Task: estimate the r2SCAN+rVV10 result for CsRbCuAs (P21/m).
Answer: me* 0.41 m_0

Task: estimate the r2SCAN meta-GGA result for Am1 Fr2 O4 (I4/mmm).
Answer: me* 4.20 m_0

Q: What does r2SCAN+rVV10 give for PbHg2S2I2 (P4/mbm)?
A: The me* is 0.31 m_0.

Q: What does r2SCAN+rVV10 give for C14H14BrNO (P-1)?
A: The me* is 8.40 m_0.